Calculated properties

wurtzite-type AlN, (0001) film at -3% biaxial strain, lowest unconstrained path found for polarization reversal in 48 formula units by r2SCAN+rVV10 (remark: not checked against measurements) -> polarization switching barrier 110.5 meV per formula unit
layered hexagonal (held flat) GaN with Lu on 4.17% of the cation sites, stress-free, one quasi-random Ga46Lu2N48 cell by DFT-r2SCAN (remark: not checked against measurements) -> energy relative to the wurtzite-type (B4) structure 460.6 meV per formula unit
model ruthenium native oxide, disordered RuO2 on Ru(0001), OH density 3.8 per nm², reaction Ru(tmm)(CO)3 → Ru(tmm)(CO)2* + CO (Ru(tmm)(CO)3 = tricarbonyl(trimethylenemethane)ruthenium) at a full inhibitor layer of bis(dimethylamino)dimethylsilane (bound by SiMe2(NMe2)2 + H* → SiC4H12N* + C2H7N; 1.9 per nm²), 1.57 nm² cell, gas at 10 Pa by transition-state theory on optB88-vdW//r2SCAN+rVV10 (remark: not checked against measurements; a spectator ligand has slipped on or left its metal; from a constrained structure, not a true saddle; its electronic state is in doubt; one patch of a glass that a learned potential made; the constraint may raise the top; the true top may be higher; with estimated vibrations) -> log10 of the rate constant from the adsorbed state in s⁻¹ at 250 °C -14.0
tetragonal Nb4N3 in No. 139, Ru_i by DFT-r2SCAN -> Ru Bader charge -1.23 e, Ru site moment, m(Ru) 0.0 μB, V_rel 16.0 Å3, shortest Ru-Nb interatomic distance 2.30 Å
Mo((CH3)3CN)2 adsorbed on Mo(110) by rev-vdW-DF2 (remark: a ligand is bound by another atom than usual) -> maximum Mo-H bond length within the adsorbate 2.17 Å
amorphous SiO2 with 4.1 OH/nm², band of the antisymmetric Si-O stretch of O bonded to two Si (one mode per cell) at the reacting site after the step O-H* + Si2Cl6 → O-Si(SiCl3)Cl2* + HCl (SiCl3 = trichlorosilyl), 1.5 nm² cell by rev-vdW-DF2 (remark: one small patch, and a learned potential made the glass; the product may have lower forms) -> mean bond length ⟨r⟩ of the stretching bonds 1.626 Å
the gas-phase dissociative ionization e⁻ + NOI → NI⁺ + O + 2 e⁻ by ωB97M-V//ωB97X-D3(BJ) (remark: not checked against measurements; spin-contaminated) -> 0 K thermochemical threshold energy 15.26 eV
4H-SiC in P63mc, W on Si's site, 4H polytype, charge 0, spin 1, on the quasi-cubic site of Si, about C3v symmetry, nucleus: Si with 4 C at 1.87 to 1.89 Å, 3.13 Å from the atom with the most spin, mean of 6 alike by r2SCAN on HSE06 geometries (remark: the isotropic part lacks core polarization) -> isotropic hyperfine interaction with the ²⁹Si nucleus -31.3 MHz, anisotropic part b of the silicon-29 hyperfine interaction (where A∥ = a + 2b) -1.68 MHz
bare W(110) vs. amorphous Si3N4, NH2 and NH densities 4.3 and 4.3 nm⁻², initial uptake of MoOF4 after the inhibitor bis(dimethylamino)dimethylsilane (100 Pa; a layer with a one-molecule gap in each cell wherever it stays), precursor at 10 Pa by transition-state theory on optB88-vdW//r2SCAN+rVV10 (no better than guessing on published processes) (remark: r2SCAN+rVV10 missed its lab check on sticking probabilities; first steps on ideal surfaces, not a film's selectivity; one patch of a glass that a learned potential made; the slab has a lower form; this approach missed its lab check on selectivity; uptake on W(110) may be too high) -> log10 of the uptake rate ratio of W(110) to Si3N4 at 250 °C 0.0, log10 of the uptake rate ratio of W(110) to Si3N4 at 400 °C 0.0, log10 of the uptake rate ratio of W(110) to Si3N4 at 550 °C 0.0
PO_ads → O_ads + P_ads on IrAl(110), Al/Ir-terminated by RPBE//rev-vdW-DF2 -> ETS − EIS, with the adsorbed reactant as initial state 0.72 eV
orthorhombic Hf0.5Zr0.5O2(100) on amorphous SiO2, O atom (bonded to 1 Si at 1.67 Å, 1 Hf at 2.14 Å and 1 Zr at 2.19 Å; 2.1 Å from the defect's centre; 0.5 Å into the orthorhombic Hf0.5Zr0.5O2 from the interface) at an O vacancy (charge +2; 0.3 Å into the orthorhombic Hf0.5Zr0.5O2 from the interface) in a stack by PBEsol ΔSCF on HSE06 geometries (remark: atoms' shifts narrowly missed their lab check; one small model of the interface; the alloy is an ordered stand-in; includes a wider rearrangement of the stack; atoms move off their sites; the defect has rebonded away from its first site) -> O 1s core-level shift relative to the same atom in the defect-free structure 1.66 eV, O 1s core-level shift in the initial-state approximation, with respect to the same atom in the absence of the defect 1.03 eV, final-state relaxation contribution to the O 1s BE shift vs. the same atom with no defect 0.63 eV
α-Al2O3, C_Al-N_O associate, charge +1, spin 1/2, about C1 symmetry, nucleus: Al with 5 O at 1.76 to 2.06 Å and 1 N at 2.13 Å, 2.13 Å from the atom with the most spin by PBEsol on HSE06 geometries (remark: this charge is never the stable one) -> ²⁷Al CQ -6.09 MHz, local spin population from Voronoi analysis -0.002 electrons
bond-breaking step that turns adsorbed CH2C into adsorbed CHC plus hydrogen adatom on Co/Si-terminated CoSi2(110) by r2SCAN+rVV10//rev-vdW-DF2 (remark: the same calculation in rev-vdW-DF2 missed its lab check) -> ETS − EIS, with the adsorbed reactant as initial state 0.96 eV
o-ZrO2 (Pca2₁, polar), (111) film at -2% biaxial strain, uniform polarization reversal with the polar and spacer layers swapping roles by r2SCAN+rVV10 -> mean anion displacement between the two polarization states, relative to the cations 0.607 Å, anion effective charge Z_eff averaged over its displacement -1.98 e
a 4-layer stack of WSe2 in AbA BcB CaC BcB stacking, sites lettered from the bottom, anions in capitals by rev-vdW-DF2 with spin-orbit coupling (remark: not checked against measurements) -> difference in mean electrostatic potential at the atomic sites (layer 2 minus layer 1, counted from the bottom) -42.6 mV, difference in mean electrostatic potential at the atomic sites (layer 3 minus layer 2, counted from the bottom) -51.0 mV, difference in mean electrostatic potential at the atomic sites (layer 4 minus layer 3, counted from the bottom) 40.4 mV
Co at the (10-12)[1-210] symmetric tilt grain boundary in hcp Ru, one solute atom per 0.69 nm² by RPBE (remark: only its sign in r2SCAN was checked against measurements) -> Rice-Wang change in work of separation per solute atom, solute left in its as-cleaved position (negative if embrittling) 0.20 eV
the reaction SiH3OC(CH3)(CHC(CH3)(O))* → SiH2OC(CH3)(CHC(CH3)(O))* + H* on Ir(111) by harmonic transition-state theory on rev-vdW-DF2 (remark: this method missed its lab check on barriers; the barrier may be far too high, as the path may not begin at the reactant's lowest pose; it probably has a faster way to split; no saddle was found on the path; further bonds break past the saddle) -> log10 of the reactive sticking coefficient at 300 °C 0.0
reaction Al(N(CH3)2)2(CH3)* → Al(N(CH3)2)(CH3)* + N(CH3)2* on Al-terminated Al3Ti(110) by harmonic transition-state theory on rev-vdW-DF2 (remark: this method missed its lab check on barriers) -> 200 °C forward rate constant, log10(k/s⁻¹) 5.0, 300 °C forward rate constant, log10(k/s⁻¹) 6.4, 400 °C forward rate constant, log10(k/s⁻¹) 7.4, log10(k_rev/s⁻¹) at 300 °C, per site at unit coverages 4.9, log10 of the reactive sticking coefficient at 300 °C 0.0
hexagonal WC in No. 187, suspended 1.19 nm diameter [10-10]-oriented nanowire, 54 atoms per repeat, as W27C27 by PBEsol on rescaled r2SCAN geometries -> DOS at EF 0.488 states/(eV atom)
isolated neutral Ne–Al atom pair, lowest electronic state found by scalar-relativistic r2SCAN -> energy of the HOMO with the atoms 0.9 Å apart -2.91 eV, energy of the HOMO with the atoms 1 Å apart -2.85 eV, energy of the HOMO with the atoms 1.1 Å apart -2.85 eV, energy of the HOMO with the atoms 1.2 Å apart -2.86 eV, energy of the HOMO with the atoms 1.3 Å apart -2.89 eV, energy of the HOMO with the atoms 1.4 Å apart -2.93 eV
gaseous WO2(SiClF2)Cl by ωB97X-D3(BJ) (remark: a species has a lower, rearranged form) -> net dipole moment 2.12 D
a shorted capacitor of polar (Pca21) Hf0.5Zr0.5O2 (001) between Al(111) electrodes, 8 cation planes thick, ordered alloy, fcc Al strained to fit the film, abrupt single-domain model, polarization counted from cubic fluorite, planes counted from the interface that the polarization points away from by r2SCAN+rVV10 (remark: not checked against measurements; the electrode is strained by up to 6.9%) -> DOS at the Fermi level in cation layer 7 0.015 per eV per cation, DOS at the Fermi level in cation layer 8 0.32 per eV per cation
solid Ru(C5H4I)(C5H5) (C5H4I has SMILES Ic1cc[cH-]c1), molecular crystal, space group Pc, 4 formula units per primitive cell, hypothetical packing copied from the Fe analogue by r2SCAN+rVV10//rev-vdW-DF2 (remark: the same calculation in rev-vdW-DF2 missed its lab check on differences between like compounds) -> magnitude of the static lattice energy (vibrations neglected) 102.0 kJ mol⁻¹, molar enthalpy of sublimation at T = 298 K, taken as the electronic sublimation energy minus 2RT 97.1 kJ mol⁻¹
orthorhombic Rh2Si in No. 62, substitutional O (O_Si) in the off-centre configuration by RPBE + defect scattering theory (remark: not checked against measurements) -> Δρ0,avg/c in the dilute limit 63.5 μΩ cm per at.%